Simulation summary

formula; symmetry; case; theory; remark; result
W2Rh9Zn; P4/mmm; -; PBEsol; -; DOS within ~0.4 eV of E_F 0.760 states/eV per atom
Au4Cu; C2/m; neutral vacancy on the copper sublattice, calculated in a cell of 30 atoms; LDA; -; DOS within ~0.4 eV of E_F 0.285 states/eV per atom
Ti2C; I41/amd; -; rev-vdW-DF2; -; DOS within ~0.4 eV of E_F 0.534 states/eV per atom
Au2GeSb; R-3m; neutral vacancy on the gold sublattice, calculated in a cell of 28 atoms; HSE06; -; DOS within ~0.4 eV of E_F 0.381 states/eV per atom
Nb3Mo3CoAl; R3; neutral Nb vacancy, 32-atom cell; PBEsol; -; "DOS within ~0.4 eV of E_F 1.035 states/eV per atom; degree of spin polarisation around E_F 0.69 %; total spin magnetic moment of the cell 4.251 μ_B; largest local spin magnetic moment μ_spin 0.945 μ_B"
YFeC; P4_2/mmc; lutetium substituting for yttrium, 1/8 substitution; HISS; -; "DOS within ~0.4 eV of E_F 0.215 states/eV per atom; degree of spin polarisation around E_F 20.89 %; total spin magnetic moment of the cell 23.04 μ_B; largest local spin magnetic moment μ_spin 2.740 μ_B"
Ru2CuAl; P4/mmm; -; WC; -; DOS within ~0.4 eV of E_F 0.906 states/eV per atom
BaMg2Ga6; Immm; strontium substituting for barium, 1/4 substitution; WC; -; DOS within ~0.4 eV of E_F 0.320 states/eV per atom
Ta2CoAl3; R-3m; neutral Al-on-Ta antisite, 24-atom cell; HISS+SOC; doubtful: the run may have ended in a false, metastable or unconverged electronic or spin state; DOS within ~0.4 eV of E_F 0.332 states/eV per atom
Ni10Ag2ZnSb3; P4mm; intermediate pair configuration; PBEsol; -; "DOS within ~0.4 eV of E_F 0.646 states/eV per atom; defect–defect interaction energy (negative if attractive) -0.984 eV"
Pd6SnBi2; Cm; arsenic substituting for tin, 1/4 substitution; PBEsol; -; DOS within ~0.4 eV of E_F 0.395 states/eV per atom
RuSn3Pb5; Amm2; -; r²SCAN+SOC; -; DOS within ~0.4 eV of E_F 0.545 states/eV per atom
BaAg3Sn; I4mm; Zn substituting for Ag (5-fold site), 1 in 15; r²SCAN+D3(BJ); doubtful: the average over energy may be far from the value at the Fermi level itself, and can even change the other way; DOS within ~0.4 eV of E_F 0.391 states/eV per atom
V3SnO8; P2; -; HSE06; -; "DOS within ~0.4 eV of E_F 0.001 states/eV per atom; largest local spin magnetic moment μ_spin 0.892 μ_B"
In3As2Sb; P-3m1; neutral indium on the arsenic site, calculated in a cell of 24 atoms; LDA; -; DOS within ~0.4 eV of E_F 0.465 states/eV per atom
Sn3Si5Ge8; R3m; neutral vacancy on the tin sublattice (site 1 of 3), calculated in a cell of 48 atoms; HSE06; -; DOS within ~0.4 eV of E_F 0.121 states/eV per atom
YPd2Si2; I4/mmm; Pt substituting for Pd, 25% Pt; HSE06; -; DOS within ~0.4 eV of E_F 0.391 states/eV per atom
MnSn2; I4/mcm; tantalum substituting for manganese, 1/8 substitution; r2SCAN; -; "DOS within ~0.4 eV of E_F 0.606 states/eV per atom; degree of spin polarisation around E_F -25.40 %; total spin magnetic moment of the cell 21.93 μ_B; largest local spin magnetic moment μ_spin 3.702 μ_B"
MgNi2H3; Cmce; -; HSE06; -; DOS within ~0.4 eV of E_F 0.127 states/eV per atom
BaZn2Al; R-3m; -; N12; -; DOS within ~0.4 eV of E_F 0.622 states/eV per atom
Ni2CuAl4; C2/m; -; r2SCAN; doubtful; DOS within ~0.4 eV of E_F 0.304 states/eV per atom
Zr2TaNbNi4Ge8; I4mm; -; PBEsol; -; "DOS within ~0.4 eV of E_F 0.620 states/eV per atom; Voigt–Reuss–Hill shear modulus 83.55 GPa; VRH Young's modulus 211.9 GPa; highest Gamma-point phonon wavenumber of the calculated cell 280.1 cm^-1; ΔH_mix relative to ZrNbNi2Ge4 (P4mm) and ZrTaNi2Ge4 (P4mm) -0.308 meV per atom; Poisson's ratio (Voigt–Reuss–Hill average) 0.268"
Y2Pd5SiGe; P4mm; -; LDA; -; "DOS within ~0.4 eV of E_F 0.352 states/eV per atom; ΔH_mix relative to Y2Pd5Si2 (P4/mmm) and Y2Pd5Ge2 (P4/mmm) -1.887 meV per atom"
Zr3TiVAg; I4/mmm; -; LDA; -; "DOS within ~0.4 eV of E_F 1.356 states/eV per atom; largest local spin magnetic moment μ_spin 0.000 μ_B"